- gaseous WF2Cl4⁺, doublet, cation of: tetrachlorodifluorotungsten: ωB97X-D3(BJ) largest Cl-W-F angle 92 degrees, F-W-F angle 172 degrees